Pd4/Ag(111), lowest heaped or upright form; r2SCAN+rVV10; shortest Pd-Pd distance in the cluster: 2.59 Å; nearest-neighbour distance to surface Ag: 2.67 Å; cluster net charge from Bader analysis: -0.35 e; Hirshfeld-partitioned net spin moment on the supported cluster: 0.6 μ_B; cluster/support interaction energy with the isolated cluster kept at its adsorbed geometry (positive for attraction): 5.67 eV
cluster of 4 Pd atoms on α-cristobalite SiO2(101) terminated by 2.4 OSi(CH3)3 and 2.4 OH groups per square nanometer, lowest flat-lying form; r2SCAN+rVV10 (remark: may include a change of the surface itself; an atom lies within the surface; the flat form isn't level); shortest Pd-Pd distance in the cluster: 2.49 Å; nearest-neighbour distance to surface H: 2.00 Å; cluster net charge from Bader analysis: 0.06 e; Hirshfeld-partitioned net spin moment on the supported cluster: 1.8 μ_B; cluster/support interaction energy with the isolated cluster kept at its adsorbed geometry (positive for attraction): 2.37 eV